| crystal | case | theory | remark | result |
|---|---|---|---|---|
| TiO2(101) (anatase, clean surface) | O atom (bonded to H and C, and to Ti of the surface; donating an H bond to O) of intact adsorbed iPrOH, coverage 0.86 per nm² | HSE06 ΔSCF on r²SCAN+rVV10 geometries | - | E_B(O 1s) (adsorbate-free surface E_vac = 0, calibrated to one experimental line) 538.72 eV; ΔE_B(O 1s) relative to the substrate line 3.07 eV |
| SiO2(101) (α-cristobalite, single SiOH: 4.9 nm⁻²) | surface O atom (bonded to Si, and to Sb of the adsorbate; 0.4 Å below the adsorbate-free surface's top heavy atom) beside the adsorbed product of the step O-Sb(OEt)2* + Se(SiMe3)2 → O-Sb(OEt)(Se(SiMe3))* + SiMe3(OEt) (earlier: Sb(OEt)3 binds at O-H and loses OEt as EtOH), coverage 0.61 per nm² | HSE06 ΔSCF on r²SCAN+rVV10 geometries | its lab check passed, but had no case like this; the product may have lower forms; less sure, as electrons probably drifted into a level that the hole pulls down | E_B(O 1s) (adsorbate-free surface E_vac = 0, calibrated to one experimental line) 536.76 eV; ΔE_B(O 1s) relative to the substrate line -1.20 eV |
| bare a-Al2O3 | surface O atom (bonded to 3 Al; 3.2 Å below the adsorbate-free surface's top heavy atom) beside reacted MeOH (split into CH3O (on Al) and H (on O)), coverage 0.90 per nm² | PBEsol ΔSCF on r²SCAN+rVV10 geometries | one small patch, and a learned potential made the glass; other products may be lower | E_B(O 1s) (adsorbate-free surface E_vac = 0, calibrated to one experimental line) 537.07 eV; ΔE_B(O 1s) relative to the substrate line 0.18 eV |
| hydroxylated monoclinic HfO2(-111) surface (2.3 terminal OH/nm², 2.3 bridging OH/nm²) | surface O atom (bonded to Hf, and to Zr of the adsorbate; 0.3 Å above the adsorbate-free surface's top heavy atom) beside the adsorbed product of the step O-H* + O-Zr(C5H5)(NMe2)2* → (O)2Zr(C5H5)(NMe2)* + HNMe2 (earlier: ZrCp(NMe2)3 binds at O-H and loses NMe2 as HNMe2), coverage 0.76 per nm² | r²SCAN ΔSCF on r²SCAN+rVV10 geometries | its lab check passed, but had no case like this; the product may have lower forms | E_B(O 1s) (adsorbate-free surface E_vac = 0, calibrated to one experimental line) 533.94 eV; ΔE_B(O 1s) relative to the substrate line -1.26 eV; ΔBE_initial(O 1s) vs. substrate peak -1.18 eV; final-state (screening) contribution to the O 1s binding energy shift from the substrate line -0.08 eV |